DFT results

compound; symmetry; case; theory; remark; surface energy per unit area [J/m²]; experimental value
ordered Zr₀.₅Ti₀.₅N (112̄0); P6̄m2; film 6.1 angstroms in thickness; PET-OMat-S (machine-learned potential); -; 2.02; -
fcc cobalt (111); -; film 12.2 angstroms in thickness; r2SCAN; -; 2.41; Co (Fm-3m): mean surface energy 2.282 J/m² (high temperature, near melting point)
h-ZrRuP; P-62m; (10-10) surface, 5.6 Å film; r2SCAN; doubtful: it includes the strain energy of another functional's geometry; 2.37; -
MoW₅ (010); Cmmm; film 13.5 angstroms in thickness; LDA; doubtful: it includes the strain energy of another functional's geometry; 3.85; -
Si2CN4; Aea2; (100) surface, 13.8 Å film; PET-OMat-S (machine-learned potential); -; 1.20; -
W5Mo2; C2/m; (001) surface, 5.3 Å film; optB88-vdW; doubtful: it includes the strain energy of another functional's geometry; 3.62; -
PtNiGe₂ (100); Pmn2₁; film 5.4 angstroms in thickness; PET-OMat-S (machine-learned potential); -; 1.13; -
fcc lanthanum trihydride (110); -; film 7.8 angstroms in thickness; PBE; doubtful: it includes the strain energy of another functional's geometry; 0.63; -